Computed values

Calculations on the Hg_Ga defect in ordered Ga0.5Al1.5O3 (No. 146) (1 of 4 replaced) with DFT-PBE yield a ΔE_sub of 6.52 eV. Calculations on the Cl_S defect in 2H-WS2 (No. 194) (+2% biaxial strain in the (0001) plane, 1/16 doping) with DFT (r2SCAN) (remark: doubtful: it includes the strain energy of another functional's geometry) yield a ΔE_sub of 1.59 eV. With MACE-MPA-0 (machine-learned potential), we obtain for Fe substituting for Re in hcp Re (P63/mmc) (1 in 36) a ΔE_sub of 0.31 eV. Calculations on O substituting for N in Ge3N4 (I-43d) (1 in 16) with r2SCAN+rVV10 (remark: doubtful: it includes the strain energy of another functional's geometry) yield a ΔE_sub of -0.23 eV. Calculations on the Cd_Sb defect (next to 6 Te) in GeSb2STe3 (No. 160) (1 of 8 replaced) with rev-vdW-DF2 yield a ΔE_sub of -0.26 eV. Calculations on Pb substituting for Bi in SnBiSbTe4 (R3m) (1 in 4) with r2SCAN+rVV10 (remark: doubtful: it includes the strain energy of another functional's geometry) yield a ΔE_sub of -0.20 eV. Calculations on the Al_Sn defect (next to 5 S and 1 Se) in SnSSe (No. 1) (1 of 8 replaced) with DFT (LDA) (remark: doubtful: it includes the strain energy of another functional's geometry) yield a ΔE_sub of -0.92 eV. With DFT-PBEsol, we obtain for the Sb_Ge defect (next to 4 Ge) in ordered Sn0.25Ge0.75 (No. 160) (biaxial ε_∥ = +0.5% in (0001) ({111} in cubic indices), 1/21 substitution) a ΔE_sub of 0.52 eV. With DFT-PBE, we obtain for the Mg_In defect (site 2 of 2) in In2GaP3 (No. 156) (1 of 8 replaced) a ΔE_sub of 0.12 eV. Calculations on the I_Te defect (site 2 of 3) in WMoSeTe3 (No. 156) (1 of 12 replaced) with SevenNet-0 (machine-learned potential) (remark: doubtful: it includes the strain energy of another functional's geometry) yield a ΔE_sub of 0.31 eV. With DFT (LDA), we obtain for the Ru_Ir defect in IrCu6Al (No. 123) (1 of 4 replaced) (remark: doubtful: it includes the strain energy of another functional's geometry) a ΔE_sub of 0.68 eV. Calculations on the Co_Ni defect in sederholmite (NiSe) (1 of 16 replaced) with MACE-MPA-0 (machine-learned potential) yield a ΔE_sub of 0.18 eV.